First-principles data

r²SCAN+rVV10 predicts that double-layer LiReO$_2$F$_4$ (remark: this method failed a lab check: normal stiffness) has a normal stiffness of 69.2 GPa/nm.
HSE06 predicts that (010)-oriented ZrSi$_2$ contact on (001)-oriented silicon, with aluminum substituted for silicon at the interface (sheet concentration of 1.69×10¹⁴ atoms/cm²) (remark: an idealized interface; the same calculation in r2SCAN failed its lab check) has an n-SBH shift relative to the undoped interface of 0.04 eV.
r²SCAN+rVV10 gives the fcc Co(100)/SrTiO$_3$(100) interface (remark: this method failed a lab check: work of separation) a work of separation of 1.92 J/m2.
r²SCAN with HSE06 band edges predicts that GaAs(001) covered by YS (remark: this method failed its lab check) has a barrier height Φ$_{Bn}$ of 1.00 eV and a barrier height Φ$_{Bp}$ of 0.23 eV.
r²SCAN+rVV10 predicts that monolayer WSe2 on Pt3Sn(111) has an ideal work of separation (unrelaxed) of 0.782 J/m2, an out-of-plane spacing between the 2D layer and the electrode of 2.769 Å, a work function Φ of the contact of 5.253 eV and an E$_{vac}$(with sheet) − E$_{vac}$(without sheet) of -0.787 eV.
r²SCAN+rVV10 predicts that the MgAl$_2$O$_4$(100)/TiAl(110) interface (remark: this method missed its lab check) has a bulk static ε$_{zz}$ of the film material (z along the film normal) of 7.88 and a bulk high-frequency dielectric constant of the film material along the film normal of 2.94.
r2SCAN gives amorphous Ga0.9Hf0.1O1.13N0.28 on In2AsP (remark: a learned potential made the glass; this method failed its lab check) an insulator density of 5.482 g/cm^3 and an ion-clamped dielectric constant of the insulator of 3.840.
r2SCAN predicts that crystalline Mo$_3$Ti on top of a-Al$_2$O$_3$, with 4.5 O/nm² at the interface (remark: a learned potential made the glass) has a vacuum work function of the electrode cleaved from the insulator of 4.976 eV and a work of separation W$_{sep}$ without relaxation of 2.012 J/m2.
HSE06 + spin-orbit coupling gives the GaP$_{0.5625}$As$_{0.4375}$/Al$_{0.75}$Ga$_{0.25}$P$_{0.875}$Sb$_{0.125}$ heterojunction, pseudomorphic on In$_{0.5}$Ga$_{0.5}$P(001) a conduction band lineup (Al0.75Ga0.25P0.875Sb0.125 measured from GaP0.5625As0.4375) of -0.349 eV, a valence band lineup (GaP0.5625As0.4375 measured from Al0.75Ga0.25P0.875Sb0.125) of 0.264 eV, a computed band gap E$_g$ of GaP0.5625As0.4375 of 1.685 eV and a computed band gap E$_g$ of Al$_{0.75}$Ga$_{0.25}$P$_{0.875}$Sb$_{0.125}$ of 1.600 eV.
r²SCAN+rVV10 gives the ScB$_2$(11-20)/YN(100) interface (remark: this method failed a lab check: work of separation) a work of separation of 1.92 J/m2.
r²SCAN+rVV10 gives I41/amd HfSiO4(101) on P-3m1 HfS2(0001) a work of separation of 0.50 J/m2, a shortest film–substrate distance of 2.78 Å and an interface dipole of 0.73 eV.
a dielectric-dependent hybrid + spin-orbit coupling predicts that β-Al0.25Ga1.75O3/β-Al0.25In0.25Ga1.5O3 on β-Ga2O3(−201) (remark: this method failed a lab check: barrier for holes) has a valence band lineup (β-Al$_{0.25}$Ga$_{1.75}$O$_3$ measured from β-Al$_{0.25}$In$_{0.25}$Ga$_{1.5}$O$_3$) of -0.104 eV.